a 4-atom Ag cluster on bare θ-TaN(0001), ending in Ta, lowest flat-lying form | PBEsol | d_min(Ag-Ag) in the cluster 2.91 angstrom | distance to the nearest surface Ta atom 2.75 angstrom | net Bader charge of the cluster -1.45 e | total Hirshfeld spin moment of the cluster 0.0 μB | adhesion energy relative to the free cluster frozen in its supported geometry (positive = bound) 9.10 eV
Ag_2 cluster adsorbed on Mo(110), most stable of the structures adsorbed flat | r2SCAN+rVV10 | d_min(Ag-Ag) in the cluster 2.96 angstrom | distance to the nearest surface Mo atom 2.70 angstrom | net Bader charge of the cluster -0.49 e | total Hirshfeld spin moment of the cluster 0.0 μB | adhesion energy relative to the free cluster frozen in its supported geometry (positive = bound) 4.87 eV
Ag_2 on TiN(111) with the next N plane completely substituted by O, minimum-energy piled-up or vertical arrangement | r2SCAN+rVV10 (remark: an idealized termination) | d_min(Ag-Ag) in the cluster 2.56 angstrom | distance to the nearest surface O atom 2.29 angstrom | net Bader charge of the cluster 0.35 e | total Hirshfeld spin moment of the cluster 0.3 μB | adhesion energy relative to the free cluster frozen in its supported geometry (positive = bound) 0.78 eV
a 2-atom Ag cluster on bare ZrN(100), lowest flat-lying form | r2SCAN+rVV10 | d_min(Ag-Ag) in the cluster 2.78 angstrom | distance to the nearest surface Zr atom 3.02 angstrom | net Bader charge of the cluster -1.02 e | total Hirshfeld spin moment of the cluster 0.0 μB | adhesion energy relative to the free cluster frozen in its supported geometry (positive = bound) 2.81 eV
supported Ag_5 cluster on bare β-phase Si3N4(0001), most stable of the structures adsorbed flat | r2SCAN+rVV10 (remark: the surface is metastable, as it has a lower form; the flat form isn't level) | d_min(Ag-Ag) in the cluster 2.73 angstrom | distance to the nearest surface N atom 2.18 angstrom | net Bader charge of the cluster 1.07 e | total Hirshfeld spin moment of the cluster 0.4 μB | adhesion energy relative to the free cluster frozen in its supported geometry (positive = bound) 9.18 eV
Ag_6 on clean InP(110), minimum-energy piled-up or vertical arrangement | r2SCAN+rVV10 | d_min(Ag-Ag) in the cluster 2.64 angstrom | distance to the nearest surface P atom 2.38 angstrom | net Bader charge of the cluster 0.15 e | total Hirshfeld spin moment of the cluster 0.0 μB | adhesion energy relative to the free cluster frozen in its supported geometry (positive = bound) 7.26 eV
Ag_6 cluster supported on a WSe2 monolayer, most stable of the structures adsorbed flat | r2SCAN+rVV10 (remark: the flat form isn't level) | d_min(Ag-Ag) in the cluster 2.66 angstrom | distance to the nearest surface Se atom 2.71 angstrom | net Bader charge of the cluster 0.17 e | total Hirshfeld spin moment of the cluster 0.0 μB | adhesion energy relative to the free cluster frozen in its supported geometry (positive = bound) 1.98 eV
Ag_3 on Ru(0001)-(2×2)-O (0.25 ML, hcp sites), minimum-energy piled-up or vertical arrangement | r2SCAN+rVV10 (remark: the slab's magnetism may be an artefact) | d_min(Ag-Ag) in the cluster 2.65 angstrom | distance to the nearest surface Ru atom 2.74 angstrom | net Bader charge of the cluster 0.25 e | total Hirshfeld spin moment of the cluster 0.0 μB | adhesion energy relative to the free cluster frozen in its supported geometry (positive = bound) 4.54 eV